| crystal | case | theory | remark | EB(O 1s) − ⟨EB(O 1s, defect-free film)⟩ [eV] |
|---|---|---|---|---|
| amorphous InGaZnO4 quenched at 270 K/ps | O atom (neighbours Zn at 1.95 Å (which has 3 O), Zn at 2.07 Å (4 O), In at 2.16 Å (5 O), In at 2.20 Å (5 O); 2.7 Å from the defect) at an O vacancy holding two H (charge 0; as two H on metals; the missing O was bonded to 1 In, 1 Ga and 2 Zn; nearest metals Ga at 1.8 Å, Zn at 2.0 Å, In at 2.2 Å, Zn at 2.3 Å and In at 3.6 Å) | HSE06 ΔSCF on r2SCAN geometries | not checked against measurements; a learned potential made the glass | -0.19 |